DFT results

* amorphous-phase InGaZnO$_4$, O atom (neighbours Ga at 1.78 Å (which has 3 O), Ga at 1.89 Å (6 O), Zn at 1.95 Å (4 O); 3.06 Å from the defect) at an O vacancy (charge +1; the missing O was bonded to 2 Ga and 1 Zn; nearest metals Ga at 1.7 Å, Ga at 1.8 Å, Zn at 2.0 Å, In at 3.7 Å and Zn at 3.8 Å): HSE06 on r²SCAN geometries (remark: a learned potential made the glass; this form is never the stable one in HSE06) atomic s spin population ρ$_s$ in the PAW sphere 0.004 electrons, p-orbital spin population in the atom's PAW sphere 0.046 electrons